{"formula": "Ba3P14", "sg": "P2_1/c, no. 14", "xc": "r²SCAN", "bulk/shear modulus ratio": 1.74, "longitudinal wave velocity [km/s]": 3.57, "sound velocity vT (shear mode) [km/s]": 2.04, "average acoustic velocity [km/s]": 2.26, "TD [K]": 228, "glass limit of κ_lat [W m⁻¹ K⁻¹]": 0.49}